Calculated properties

Task: estimate the r²SCAN+rVV10 result for bis(N,N'-diisopropylacetamidinato)iron adsorbed on bare Cu(111) (undissociated, 0.67 molecules/nm²) (remark: partly dissociated, with a bond stretched by over 18%).
Answer: net QTAIM charge of the adsorbate -0.07 e, ΔWF on adsorption -1.44 eV and unsigned net spin moment of the adsorbate by Hirshfeld population analysis 3.81 μB

Task: estimate the rev-vdW-DF2 result for cyclo[C(CH(CH3)2)CHCH2C(CH3)CHCH](ads) on Ru(10-15).
Answer: net atoms-in-molecules (AIM) charge of the adsorbate -0.27 e, work function change upon adsorption at one adsorbate per 1.69 nm² -0.71 eV and highest-frequency harmonic mode of the adsorbate 3058 1/cm

Task: estimate the r²SCAN+rVV10 result for SiCl4 on the 0.5 ML threefold-O (2×1) precovered W(110) surface (undissociated, 0.88 molecules/nm²) (remark: at best metastable, as a reacted form is lower in r2SCAN+rVV10).
Answer: net QTAIM charge of the adsorbate 0.00 e and ΔWF on adsorption -0.29 eV

Q: What does rev-vdW-DF2 give for Ru(CH3C(CH2)C(CH2)CH2)(CO)3* on Al-terminated RuAl(100) (remark: some starts fell apart, so it may be short-lived)?
A: The net atoms-in-molecules (AIM) charge of the adsorbate is -2.80 e, the work function change upon adsorption at one adsorbate per 1.61 nm² is 0.70 eV and the highest-frequency harmonic mode of the adsorbate is 3083 1/cm.

Q: What does r²SCAN+rVV10 give for Ti(OiPr)4 adsorbed on bare AlN(10-10) (undissociated, 0.59 molecules/nm²)?
A: The net QTAIM charge of the adsorbate is -0.48 e and the adsorption-induced vacuum level shift is -0.77 eV.

Task: estimate the r²SCAN+rVV10 result for C2H4 adsorbed on fluorinated β-Ga2O3(010), with 2.9 terminal F and 8.7 bridging F per nm² (coverage 0.73 per nm², intact) (remark: the surface is metastable, as it has a lower form; a bond of the surface opens).
Answer: net QTAIM charge of the adsorbate 0.28 e and adsorption-induced vacuum level shift -0.47 eV

Task: estimate the r²SCAN+rVV10 result for AlCl3 adsorbed on α-cristobalite SiO2(101) with 4.9 Si-H per nm² (coverage 0.61 per nm², intact).
Answer: net QTAIM charge of the adsorbate 0.01 e and adsorption-induced vacuum level shift 0.74 eV

Q: What does r²SCAN+rVV10 give for TiCl4 adsorbed on bare Au(111) (coverage 0.86 per nm², intact) (remark: the real surface's reconstruction is left out)?
A: The net QTAIM charge of the adsorbate is -0.06 e and the ΔWF on adsorption is -0.20 eV.